Computed values

With WC, we obtain for Cs2Mg2Zn6As3P3 in C2, No. 5 (C2 order with 67% unlike pairs) (remark: doubtful: it includes the strain energy of another functional's geometry) a formation energy of -0.38 eV per atom. Calculations on ZrCoSn in P-62m with DFT-r2SCAN yield a calculated band gap of 0.00 eV. Calculations on Ruddlesden-Popper strontium orthotitanate in I4/mmm, No. 139 (+1.5% shear strain between [110] and [001]) with DFT-HSE06 (remark: doubtful) yield a mean electron effective mass of 0.61 electron masses. With DFT-PBEsol, we obtain for Rb3TaCO8 in Cm, No. 8 a formation energy of -1.82 eV per atom. Calculations on Co2Cu in P2/m, No. 10 with MACE-MPA-0 (machine-learned potential) yield a bulk modulus of 180 GPa. Calculations on LuAlC in Cmcm, No. 63 with DFT-HSE06 (remark: doubtful: it includes the strain energy of another functional's geometry) yield a formation energy of -0.53 eV per atom. With rVV10, we obtain for C10H5ClO3 in P-1, No. 2 (at 6 GPa) a calculated band gap of 1.90 eV. With PET-OMat-S (machine-learned potential), we obtain for Hf4CoNi3Si4 in Pmm2, No. 25 a lowest optical phonon at the zone centre (negative if imaginary) of -43.62 cm⁻¹. With DFT-HSE06, we obtain for Cs2H2Te in C2/c, No. 15 (+1% biaxial strain in the (010) plane) a calculated smallest direct gap of 3.669 eV, an energy relative to the unstrained cell of 0.486 meV/atom and a mean in-plane stress, positive in tension of 0.035 GPa. With DFT-r2SCAN, we obtain for Sn3GeO8 in Pmmm, No. 47 (-0.5% biaxial strain in the (010) plane) a lattice constant a of 3.117 Å, a lattice constant b of 6.610 Å, a lattice constant c of 6.630 Å, a density of 6.768 g/cm³, a mean distance to the nearest neighbour of 1.988 Å and a shortest distance from O to its first shell of neighbours of 1.932 Å. With GLLB-SC, we obtain for K2CdSnI6 in R3, No. 146 (+2% biaxial strain in the (0001) plane, other dimensions held) a calculated band gap of 2.18 eV. Calculations on C6H5IN2 in P-1, No. 2 (at 4 GPa) with DFT (LDA) (remark: doubtful) yield a hole mass (harmonic mean over directions) of 3.802 m_e. With DFT-HSE06, we obtain for RbKMgSnTe4 in I222, No. 23 a volume of 36.2 Å³ per atom. With DFT-HSE06, we obtain for PuRuB4 in Cmmm, No. 65 (+3% uniaxial strain along [010]) (remark: not the ground state) a density of states within about 0.4 eV of the Fermi level of 0.126 states/eV per atom, a spin polarisation near the Fermi level of 22.84 % and a largest spin moment on one atom of 4.442 μB. With QSGW, we obtain for H2Zn2O3 in P-3m1, No. 164 a calculated smallest direct gap of 4.985 eV. Calculations on Ag2PbSiO4 in I-4 (at 16 GPa) with evGW@r2SCAN yield a calculated smallest direct gap of 2.385 eV. Calculations on RuFe2ZnC in P4/mmm, No. 123 (+3.6% uniaxial strain along [001]) with DFT-PBEsol yield an energy relative to the unstrained cell of 19.58 meV/atom and a uniaxial stress, positive in tension of 14.93 GPa. Calculations on Sn5Ge3O8 in I4mm, No. 107 with DFT-r2SCAN yield a hole mass (harmonic mean over directions) of 1.303 m_e and a median energy of the optical transitions of 4.874 eV. With DFT-r2SCAN, we obtain for InAl3Se2Te4 in Imm2, No. 44 a density of states within about 0.2 eV of the Fermi level of 0.428 states/eV per atom. Calculations on V3Ag2 in I4/mmm, No. 139 with DFT-HSE06 (remark: without LO-TO splitting) yield a highest zone-center phonon frequency of 313 cm⁻¹. Calculations on O1-nickel dioxide (+1.5% uniaxial strain along [0001]) with PBEsol+DMFT yield a largest lasting moment of a d shell in the paramagnet of 0.038 μB and a largest instantaneous moment of a d shell of 1.191 μB. With DFT-HSE06, we obtain for β-germanium nitride (+3.6% shear strain between [1-100] and [11-20]) a mean distance to the nearest neighbour of 1.829 Å, a shortest distance from Ge to its first shell of neighbours of 1.825 Å and a longest distance from Ge to its first shell of neighbours of 1.848 Å. Calculations on Hf4TiPt3 in Cmmm, No. 65 (on the lattice of Ta4TiPt3) with DFT-PBEsol yield a density of states within about 0.2 eV of the Fermi level of 0.843 states/eV per atom. Calculations on Sc2VAsO8 in I-4, No. 82 with DFT-PBEsol yield a calculated smallest direct gap of 2.576 eV. With DFT-PBEsol, we obtain for Ag4NiIn3 in P2/m, No. 10 a volume of 17.9 Å³ per atom. With DFT-HSE06, we obtain for Li7TaO6 in R3, No. 146 (+1.5% shear strain between [11-20] and [1-100]) (remark: doubtful) a mean electron effective mass of 2.48 electron masses. Calculations on HfZrSe2Te2 in C2/m with r2SCAN+D3(BJ) (remark: without LO-TO splitting) yield a highest zone-center phonon frequency of 228 cm⁻¹. With DFT-HSE06, we obtain for Ca2MgPd4Al3 in P-4m2 a density of states within about 0.2 eV of the Fermi level of 0.352 states/eV per atom. With DFT-HSE06, we obtain for InAl6As3Sb4 in R3m (on the lattice of InGa6As3Sb4) a calculated smallest direct gap of 0.602 eV. With HSE12s, we obtain for Ti4InSiC2 in P-6m2 (remark: without LO-TO splitting) a highest zone-center phonon frequency of 659 cm⁻¹. Calculations on ScPt2Zn2 in P4/mmm with optB88-vdW+U yield a calculated band gap of 0.00 eV. Calculations on WNi8 in I4/mmm, No. 139 with BEEF-vdW yield a volume of 11.5 Å³ per atom.